DFT results

We ran r2SCAN with semicore states on an O atom (bonded to 3 Ga at 1.86 to 1.99 Å) in a-In–Ga–Zn–O with cation ratio In:Ga:Zn = 1:4:1 (defect-free quenched configuration #5) (remark: such values missed their lab check; a learned potential made the glass) and found that its ¹⁷O NMR quadrupolar coupling parameter C_Q is 5.51 MHz.